Computed values

MgAl₂O₄ (magnesium aluminium oxide) (space group R3m, rhombohedral) (-1.5% biaxial strain in (0001), no Poisson relaxation) was studied in PBE, where its lowest zone-centre optic mode frequency (negative when imaginary) equals 225.6 cm-1, its mean electronic dielectric constant ε∞ equals 3.104, its long-wavelength refractive index n∞ averaged over polarisation directions equals 1.762 and its refractive index difference ne − no equals 0.001. Measurements on unstrained MgAl2O4 (Fd-3m) find an electronic permittivity of 3 (square of refractive index). Measurements on unstrained MgAl2O4 (spinel, Fd-3m) find a refractive index of 1.723 (at 589 nm). Within MACE-MPA-0+D3(BJ) (machine-learned potential), ScTaO₄ (scandium orthotantalate) (space group Cmc2₁, orthorhombic) is found to have a lowest zone-centre optic mode frequency (negative when imaginary) of 56.71 cm-1. Within PET-OMAD-S (machine-learned potential), GeSi (space group P-3m1, trigonal) ((0001) biaxial strain, ε = +4.5%) is found to have a lowest zone-centre optic mode frequency (negative when imaginary) of 48.00 cm-1. Within PET-OMAD-S (machine-learned potential), PbTi2HfS6 (space group P4/mmm) is found to have a lowest zone-centre optic mode frequency (negative when imaginary) of -201.7 cm-1. PbGa2H2 (space group P-3m1) was studied in PET-OMat-S (machine-learned potential), where its lowest zone-centre optic mode frequency (negative when imaginary) equals -64.33 cm-1. Within LDA, BiGaO2Te (space group I4mm) is found to have a lowest zone-centre optic mode frequency (negative when imaginary) of 36.92 cm-1. Within PBEsol, Hf2Au (space group I4/mmm) is found to have a lowest zone-centre optic mode frequency (negative when imaginary) of 84.59 cm-1. the Y-Hf-Fe compound YHfFe₄ (space group F-43m, cubic) was studied in PET-OMat-S (machine-learned potential), where its lowest zone-centre optic mode frequency (negative when imaginary) equals 126.9 cm-1. LaYS₃ (lanthanum yttrium sulfide) (space group P3m1, trigonal) was studied in PET-OMAD-S (machine-learned potential), where its lowest zone-centre optic mode frequency (negative when imaginary) equals 80.29 cm-1. Within LDA, RuNi (space group P4/mmm) (+3% uniaxial strain along [100]) is found to have a lowest zone-centre optic mode frequency (negative when imaginary) of 183.6 cm-1. Within PBE+D3(BJ), MoSeTe (space group P-3m1, trigonal) ((0001) biaxial strain, ε = +1%) is found to have a lowest zone-centre optic mode frequency (negative when imaginary) of 30.39 cm-1. Within PBE, a 2D slab of iron tantalum selenide (FeTaSe₄) is found to have a lowest zone-centre optic mode frequency (negative when imaginary) of 104.1 cm-1.